First-principles data

Compound, Symmetry, Case, Method, Remark, Result
sinoite (disilicon dinitride oxide), -, "nearest-neighbor H_i–O_N pair, charge 0, C1 symmetry, local vibrational mode: the 2nd highest of 2, a bend or wag of H across its bond to Si, in a phonon gap", RPBE at r2SCAN's lattice, "its lab check passed, but had no case like this", harmonic wavenumber 805 cm-1
monoclinic HfO2, P21/c, "S on O's site next to Sr on Hf's site, charge +4, at a 3-fold site of O, C1 symmetry, local vibrational mode: the 3rd highest of 3, mainly a stretch of O-S", PBEsol at r2SCAN's lattice, "its lab check passed, but had no case like this; may lie within the host's longitudinal optical band", harmonic wavenumber 831 cm-1
silicon-I, -, "nearest-neighbor C_i–In_Si pair, charge -1, Cs symmetry, local vibrational mode: the highest of 3", RPBE at r2SCAN's lattice, -, "harmonic wavenumber (64-site cell, one k-point) 1087 cm-1"
(-111) facet of monoclinic ZrO2 hydroxylated to 4.5 bridging OH sites per nm², -, "band of the O-H stretch of OH bonded to two Zr (the lower in wavenumber of 2 such; one mode per cell) at the reacting site after the step O-H* + MoO2Cl2 → O-MoO2Cl* + HCl, 1.3 nm² cell", rev-vdW-DF2, such values missed their lab check in r2SCAN+rVV10; the product may have lower forms, harmonic wavenumber 3656 cm-1